DFT results

At the Boltzmann equation in r²SCAN, with Cd's mass set to 200.6 level, wurtz-stannite CdCu2SiS4 (temperature: 300, mass of: Cd, mass: 200.6) shows a r2SCAN Boltzmann-transport lattice thermal conductivity κ_lat at 300 K, averaged over x, y and z, with the mass of one element artificially changed of 3.21 W/m·K, a phonon thermal conductivity κ_ph in the highest-κ direction at 300 K, from the Boltzmann equation with r2SCAN and a modified mass for one element of 3.65 W/m·K, a smallest principal component of the lattice thermal conductivity tensor at 300 K from the Boltzmann transport equation with r²SCAN and a modified mass for one element of 2.62 W/m·K, a κ_L,max/κ_L,min at 300 K (r²SCAN, BTE, mass of one element modified) of 1.39, a κ_lat (avg., isotopically pure, 300 K, r2SCAN-BTE, mass of one element modified) of 3.26 W/m·K and a mean relative phonon linewidth at 300 K (BTE, r2SCAN, one element's mass changed) of 3.26 %.
At the Boltzmann equation in r²SCAN+rVV10, with Hg's mass set to 65.4 level, AlHg2CuTe4 (I-4, tetragonal) (temperature: 300, mass of: Hg, mass: 65.4) shows a r2SCAN Boltzmann-transport lattice thermal conductivity κ_lat at 300 K, averaged over x, y and z, with the mass of one element artificially changed of 2.10 W/m·K, a phonon thermal conductivity κ_ph in the highest-κ direction at 300 K, from the Boltzmann equation with r2SCAN and a modified mass for one element of 2.11 W/m·K, a smallest principal component of the lattice thermal conductivity tensor at 300 K from the Boltzmann transport equation with r²SCAN and a modified mass for one element of 2.06 W/m·K, a κ_L,max/κ_L,min at 300 K (r²SCAN, BTE, mass of one element modified) of 1.03, a κ_lat (avg., isotopically pure, 300 K, r2SCAN-BTE, mass of one element modified) of 2.11 W/m·K and a mean relative phonon linewidth at 300 K (BTE, r2SCAN, one element's mass changed) of 2.81 %.
According to Boltzmann equation in r²SCAN, with P's mass set to 74.9, CdMgSi2P4 (I-4, tetragonal) (temperature: 300, mass of: P, mass: 74.9) has a r2SCAN Boltzmann-transport lattice thermal conductivity κ_lat at 300 K, averaged over x, y and z, with the mass of one element artificially changed of 13.40 W/m·K, a phonon thermal conductivity κ_ph in the highest-κ direction at 300 K, from the Boltzmann equation with r2SCAN and a modified mass for one element of 13.70 W/m·K, a smallest principal component of the lattice thermal conductivity tensor at 300 K from the Boltzmann transport equation with r²SCAN and a modified mass for one element of 12.78 W/m·K, a κ_L,max/κ_L,min at 300 K (r²SCAN, BTE, mass of one element modified) of 1.07, a κ_lat (avg., isotopically pure, 300 K, r2SCAN-BTE, mass of one element modified) of 13.67 W/m·K and a mean relative phonon linewidth at 300 K (BTE, r2SCAN, one element's mass changed) of 0.63 %.
According to Boltzmann equation in r²SCAN, with Ag's mass set to 24.3, GaMg2AgTe4 (I-42m, tetragonal) (temperature: 300, mass of: Ag, mass: 24.3) has a r2SCAN Boltzmann-transport lattice thermal conductivity κ_lat at 300 K, averaged over x, y and z, with the mass of one element artificially changed of 6.05 W/m·K, a phonon thermal conductivity κ_ph in the highest-κ direction at 300 K, from the Boltzmann equation with r2SCAN and a modified mass for one element of 6.06 W/m·K, a smallest principal component of the lattice thermal conductivity tensor at 300 K from the Boltzmann transport equation with r²SCAN and a modified mass for one element of 6.04 W/m·K, a κ_L,max/κ_L,min at 300 K (r²SCAN, BTE, mass of one element modified) of 1.00, a κ_lat (avg., isotopically pure, 300 K, r2SCAN-BTE, mass of one element modified) of 6.18 W/m·K and a mean relative phonon linewidth at 300 K (BTE, r2SCAN, one element's mass changed) of 2.30 %.
According to Boltzmann equation in r²SCAN+rVV10, with Te's mass set to 64, GaLa2Te (Cmcm, orthorhombic) (temperature: 300, mass of: Te, mass: 64.0) (remark: without scattering by electrons or spins; metallic, and in good metals electrons carry most of the heat; the lattice part leaves out scattering by electrons, so may be too high) has a r2SCAN Boltzmann-transport lattice thermal conductivity κ_lat at 300 K, averaged over x, y and z, with the mass of one element artificially changed of 4.72 W/m·K, a phonon thermal conductivity κ_ph in the highest-κ direction at 300 K, from the Boltzmann equation with r2SCAN and a modified mass for one element of 6.08 W/m·K, a smallest principal component of the lattice thermal conductivity tensor at 300 K from the Boltzmann transport equation with r²SCAN and a modified mass for one element of 2.47 W/m·K, a κ_L,max/κ_L,min at 300 K (r²SCAN, BTE, mass of one element modified) of 2.46, a κ_lat (avg., isotopically pure, 300 K, r2SCAN-BTE, mass of one element modified) of 4.74 W/m·K and a r2SCAN phonon thermal conductivity in the a direction at 300 K from Boltzmann transport theory with one element's mass artificially altered of 6.08 W/m·K.
At the Boltzmann equation in r²SCAN, with Ca's mass set to 65.4 level, Ca4Ta2O9 (P-3c1) (temperature: 300, mass of: Ca, mass: 65.4) shows a r2SCAN Boltzmann-transport lattice thermal conductivity κ_lat at 300 K, averaged over x, y and z, with the mass of one element artificially changed of 4.56 W/m·K, a phonon thermal conductivity κ_ph in the highest-κ direction at 300 K, from the Boltzmann equation with r2SCAN and a modified mass for one element of 4.98 W/m·K, a smallest principal component of the lattice thermal conductivity tensor at 300 K from the Boltzmann transport equation with r²SCAN and a modified mass for one element of 4.36 W/m·K, a κ_L,max/κ_L,min at 300 K (r²SCAN, BTE, mass of one element modified) of 1.14, a κ_lat (avg., isotopically pure, 300 K, r2SCAN-BTE, mass of one element modified) of 4.61 W/m·K and a mean relative phonon linewidth at 300 K (BTE, r2SCAN, one element's mass changed) of 2.25 %.
At the Boltzmann equation in r²SCAN, with Sb's mass set to 180.9 level, MnSbO4 (P2_1/c, monoclinic) (temperature: 300, mass of: Sb, mass: 180.9) (remark: without scattering by spins) shows a r2SCAN Boltzmann-transport lattice thermal conductivity κ_lat at 300 K, averaged over x, y and z, with the mass of one element artificially changed of 15.14 W/m·K, a phonon thermal conductivity κ_ph in the highest-κ direction at 300 K, from the Boltzmann equation with r2SCAN and a modified mass for one element of 16.58 W/m·K, a smallest principal component of the lattice thermal conductivity tensor at 300 K from the Boltzmann transport equation with r²SCAN and a modified mass for one element of 13.64 W/m·K, a κ_L,max/κ_L,min at 300 K (r²SCAN, BTE, mass of one element modified) of 1.22, a κ_lat (avg., isotopically pure, 300 K, r2SCAN-BTE, mass of one element modified) of 15.21 W/m·K and a r2SCAN phonon thermal conductivity in the a direction at 300 K from Boltzmann transport theory with one element's mass artificially altered of 14.26 W/m·K.
At the Boltzmann equation in r²SCAN, with Ga's mass set to 114.8 level, GaGd3O6 (R-3, rhombohedral) (temperature: 300, mass of: Ga, mass: 114.8) (remark: without scattering by spins) shows a r2SCAN Boltzmann-transport lattice thermal conductivity κ_lat at 300 K, averaged over x, y and z, with the mass of one element artificially changed of 6.01 W/m·K, a phonon thermal conductivity κ_ph in the highest-κ direction at 300 K, from the Boltzmann equation with r2SCAN and a modified mass for one element of 6.32 W/m·K, a smallest principal component of the lattice thermal conductivity tensor at 300 K from the Boltzmann transport equation with r²SCAN and a modified mass for one element of 5.40 W/m·K, a κ_L,max/κ_L,min at 300 K (r²SCAN, BTE, mass of one element modified) of 1.17, a κ_lat (avg., isotopically pure, 300 K, r2SCAN-BTE, mass of one element modified) of 6.04 W/m·K and a r2SCAN phonon thermal conductivity in the a direction at 300 K from Boltzmann transport theory with one element's mass artificially altered of 6.32 W/m·K.
According to Boltzmann equation in r²SCAN, with Cu's mass set to 24.3, chalcopyrite CuAlS2 (I-42d) (temperature: 300, grain: 20, mass of: Cu, mass: 24.3) has a r2SCAN Boltzmann-transport lattice thermal conductivity κ_lat at 300 K, averaged over x, y and z, with the mass of one element artificially changed of 14.36 W/m·K, a phonon thermal conductivity κ_ph in the highest-κ direction at 300 K, from the Boltzmann equation with r2SCAN and a modified mass for one element of 14.96 W/m·K, a smallest principal component of the lattice thermal conductivity tensor at 300 K from the Boltzmann transport equation with r²SCAN and a modified mass for one element of 14.06 W/m·K, a κ_L,max/κ_L,min at 300 K (r²SCAN, BTE, mass of one element modified) of 1.06, a κ_lat (avg., isotopically pure, 300 K, r2SCAN-BTE, mass of one element modified) of 14.42 W/m·K and a mean relative phonon linewidth at 300 K (BTE, r2SCAN, one element's mass changed) of 1.75 %.
At the Boltzmann equation in r²SCAN, with Ca's mass set to 87.6 level, Ca2ScSbO6 (P21/c) (temperature: 300, mass of: Ca, mass: 87.6) shows a r2SCAN Boltzmann-transport lattice thermal conductivity κ_lat at 300 K, averaged over x, y and z, with the mass of one element artificially changed of 5.59 W/m·K, a phonon thermal conductivity κ_ph in the highest-κ direction at 300 K, from the Boltzmann equation with r2SCAN and a modified mass for one element of 5.95 W/m·K, a smallest principal component of the lattice thermal conductivity tensor at 300 K from the Boltzmann transport equation with r²SCAN and a modified mass for one element of 5.37 W/m·K, a κ_L,max/κ_L,min at 300 K (r²SCAN, BTE, mass of one element modified) of 1.11, a κ_lat (avg., isotopically pure, 300 K, r2SCAN-BTE, mass of one element modified) of 5.62 W/m·K and a mean relative phonon linewidth at 300 K (BTE, r2SCAN, one element's mass changed) of 2.18 %.
According to Boltzmann equation in r²SCAN, with Li's mass set to 107.9, InLiS2 (Pna2_1, orthorhombic) (temperature: 300, mass of: Li, mass: 107.9) has a r2SCAN Boltzmann-transport lattice thermal conductivity κ_lat at 300 K, averaged over x, y and z, with the mass of one element artificially changed of 5.90 W/m·K, a phonon thermal conductivity κ_ph in the highest-κ direction at 300 K, from the Boltzmann equation with r2SCAN and a modified mass for one element of 6.31 W/m·K, a smallest principal component of the lattice thermal conductivity tensor at 300 K from the Boltzmann transport equation with r²SCAN and a modified mass for one element of 5.32 W/m·K, a κ_L,max/κ_L,min at 300 K (r²SCAN, BTE, mass of one element modified) of 1.19, a κ_lat (avg., isotopically pure, 300 K, r2SCAN-BTE, mass of one element modified) of 6.15 W/m·K and a mean relative phonon linewidth at 300 K (BTE, r2SCAN, one element's mass changed) of 1.67 %.
At the Boltzmann equation in r²SCAN, with Sr's mass set to 207.2 level, SrGeTeO6 (P312, trigonal) (temperature: 300, mass of: Sr, mass: 207.2) shows a r2SCAN Boltzmann-transport lattice thermal conductivity κ_lat at 300 K, averaged over x, y and z, with the mass of one element artificially changed of 8.64 W/m·K, a phonon thermal conductivity κ_ph in the highest-κ direction at 300 K, from the Boltzmann equation with r2SCAN and a modified mass for one element of 10.44 W/m·K, a smallest principal component of the lattice thermal conductivity tensor at 300 K from the Boltzmann transport equation with r²SCAN and a modified mass for one element of 5.05 W/m·K, a κ_L,max/κ_L,min at 300 K (r²SCAN, BTE, mass of one element modified) of 2.07, a κ_lat (avg., isotopically pure, 300 K, r2SCAN-BTE, mass of one element modified) of 8.81 W/m·K and a mean relative phonon linewidth at 300 K (BTE, r2SCAN, one element's mass changed) of 0.99 %.
At the Boltzmann equation in r²SCAN, with H's mass set to 40 level, BaH2 (Pnma) (temperature: 300, mass of: H, mass: 40.0) shows a r2SCAN Boltzmann-transport lattice thermal conductivity κ_lat at 300 K, averaged over x, y and z, with the mass of one element artificially changed of 1.84 W/m·K, a phonon thermal conductivity κ_ph in the highest-κ direction at 300 K, from the Boltzmann equation with r2SCAN and a modified mass for one element of 1.88 W/m·K, a smallest principal component of the lattice thermal conductivity tensor at 300 K from the Boltzmann transport equation with r²SCAN and a modified mass for one element of 1.79 W/m·K, a κ_L,max/κ_L,min at 300 K (r²SCAN, BTE, mass of one element modified) of 1.05, a κ_lat (avg., isotopically pure, 300 K, r2SCAN-BTE, mass of one element modified) of 1.85 W/m·K and a mean relative phonon linewidth at 300 K (BTE, r2SCAN, one element's mass changed) of 2.00 %.
According to Boltzmann equation in r²SCAN, with B's mass set to 1, FeB2 (Pnma, orthorhombic) (temperature: 300, mass of: B, mass: 1.0) has a r2SCAN Boltzmann-transport lattice thermal conductivity κ_lat at 300 K, averaged over x, y and z, with the mass of one element artificially changed of 380.59 W/m·K, a phonon thermal conductivity κ_ph in the highest-κ direction at 300 K, from the Boltzmann equation with r2SCAN and a modified mass for one element of 393.78 W/m·K, a smallest principal component of the lattice thermal conductivity tensor at 300 K from the Boltzmann transport equation with r²SCAN and a modified mass for one element of 370.84 W/m·K, a κ_L,max/κ_L,min at 300 K (r²SCAN, BTE, mass of one element modified) of 1.06, a κ_lat (avg., isotopically pure, 300 K, r2SCAN-BTE, mass of one element modified) of 614.75 W/m·K and a mean relative phonon linewidth at 300 K (BTE, r2SCAN, one element's mass changed) of 0.08 %.
According to Boltzmann equation in r²SCAN+rVV10, with P's mass set to 74.9, Ca3As2P (P-62m, hexagonal) (temperature: 300, mass of: P, mass: 74.9) has a r2SCAN Boltzmann-transport lattice thermal conductivity κ_lat at 300 K, averaged over x, y and z, with the mass of one element artificially changed of 5.88 W/m·K, a phonon thermal conductivity κ_ph in the highest-κ direction at 300 K, from the Boltzmann equation with r2SCAN and a modified mass for one element of 5.88 W/m·K, a smallest principal component of the lattice thermal conductivity tensor at 300 K from the Boltzmann transport equation with r²SCAN and a modified mass for one element of 5.87 W/m·K, a κ_L,max/κ_L,min at 300 K (r²SCAN, BTE, mass of one element modified) of 1.00, a κ_lat (avg., isotopically pure, 300 K, r2SCAN-BTE, mass of one element modified) of 5.91 W/m·K and a mean relative phonon linewidth at 300 K (BTE, r2SCAN, one element's mass changed) of 1.24 %.
At the Boltzmann equation in r²SCAN+rVV10, with O's mass set to 79 level, GaY3O6 (Cmc2_1, orthorhombic) (temperature: 300, mass of: O, mass: 79.0) shows a r2SCAN Boltzmann-transport lattice thermal conductivity κ_lat at 300 K, averaged over x, y and z, with the mass of one element artificially changed of 4.03 W/m·K, a phonon thermal conductivity κ_ph in the highest-κ direction at 300 K, from the Boltzmann equation with r2SCAN and a modified mass for one element of 4.82 W/m·K, a smallest principal component of the lattice thermal conductivity tensor at 300 K from the Boltzmann transport equation with r²SCAN and a modified mass for one element of 3.32 W/m·K, a κ_L,max/κ_L,min at 300 K (r²SCAN, BTE, mass of one element modified) of 1.45, a κ_lat (avg., isotopically pure, 300 K, r2SCAN-BTE, mass of one element modified) of 4.05 W/m·K and a mean relative phonon linewidth at 300 K (BTE, r2SCAN, one element's mass changed) of 1.31 %.